{"compound": "alpha-Al2O3", "system": "N-on-O substitution, charge 0, spin 1/2, about C2 symmetry, nucleus: Al with 6 O at 1.85 to 2.02 Å, 4.69 Å from the atom with the most spin, mean of 2 alike", "method": "r2SCAN on HSE06 geometries", "²⁷Al C_Q [MHz]": 2.53, "∫(ρ↑ − ρ↓) dV over the atom's Voronoi cell [electrons]": 0.003}
{"compound": "AlN", "system": "vacancy on the N sublattice next to a C-on-N substitution, charge -1, spin 1/2, about Cs symmetry, nucleus: Al with 2 N at 1.90 Å and 1 C at 1.92 Å, 3.15 Å from the atom with the most spin", "method": "PBEsol on HSE06 geometries", "²⁷Al C_Q [MHz]": 12.2, "∫(ρ↑ − ρ↓) dV over the atom's Voronoi cell [electrons]": 0.130}